Task: estimate the DFT (PBEsol) result for the (100) surface of BaSeS3 in P21/m, #11 (21.7 Å thick).
Answer: theoretical band gap E_g 0.98 eV

Task: estimate the PET-OMat-S+D3(BJ) (machine-learned potential) result for Pt4SeS7 in P3m1, #156.
Answer: formation energy from the elements -0.47 eV per atom